HfVN2 (space group P-6m2) was studied in MACE-MPA-0 (machine-learned potential), where its average volume per atom equals 10.2 Å³ per atom.
a (11-20)-oriented CdHgSSe surface (space group R3m) (8.5 Å film) was studied in HSE03, where its electron affinity equals 4.39 eV.